With r2SCAN+rVV10, we obtain for a cobalt substitutional on palladium (Co_Pd) (site 2 of 4) in AgPd₉Sn₂ (space group P4/mmm) (1 of 18 replaced) a density of states within about 0.4 eV of the Fermi level of 0.664 states/eV per atom, a spin polarisation near the Fermi level of -6.24 %, a net spin moment of the cell of 2.141 μB and a largest spin moment on one atom of 1.984 μB.